Simulation summary

Formula & Space group & Case & Method & Remark & Phonon mean free path ℓ at which the normalised accumulated κ is 50% [nm] \\
\hline
ZnInGaO4 & R3m & Y on In's site, ordered model, neutral, 1e20 defects/cm³, 300 K, relaxation-time approximation & HSE06 (partly with r2SCAN force constants) + T-matrix and Boltzmann transport & the same calculation in r2SCAN missed its lab check; the real, disordered material conducts heat much less well & 150 \\